First-principles data

originally adsorbate-free (001) facet of anatase TiO$_{2}$ after an uptake of 10.9 HF per nm², removal of one surface atom as TiF4(g), surface area of 1.28 nm² per cell by rev-vdW-DF2//r2SCAN+rVV10 (remark: not checked against measurements; a rebuilt layer, which a real surface needn't reach; an upper bound; the starting surface has a lower form) -> removal energy (at the easiest site found, with any ligands taken from the surface) 2.49 eV